In$_{3}$LuO$_{4}$F$_{4}$ [P1]
functional: WC
remark: doubtful: it includes the strain energy of another functional's geometry
ΔE$_{mix}$ vs. P21/c InOF and P21/c LuOF: 10.66 meV atom⁻¹